First-principles data

full-Heusler ZrNi₂Sn
functional: DFT-r2SCAN
energy of formation: -0.5 eV per atom

CsCl-type LaIn in No. 221
functional: DFT-PBEsol
energy of formation: -0.5 eV per atom

ruthenium nickel silicide (RuNi₂Si₄) in No. 166
functional: DFT-PBEsol
energy of formation: -0.4 eV per atom

Ta₆V₂Pd intermetallic in No. 71
functional: DFT-HSE06
energy of formation: -0.1 eV per atom